{"formula": "RuCo6", "sg": "C2/m", "xc": "BEEF-vdW", "remark": "doubtful: it includes the strain energy of another functional's geometry", "formation energy [eV per atom]": 0.14}
{"formula": "ordered ZnSe0.2Te0.8", "sg": "I-4m2", "xc": "HSE06", "formation energy [eV per atom]": -0.66}
{"formula": "Bi3O4Cl", "sg": "P4/mmm", "xc": "MACE-MPA-0 (machine-learned potential)", "formation energy [eV per atom]": -1.43}
{"formula": "Pt5Au", "sg": "P4/mmm", "xc": "r²SCAN", "formation energy [eV per atom]": 0.02}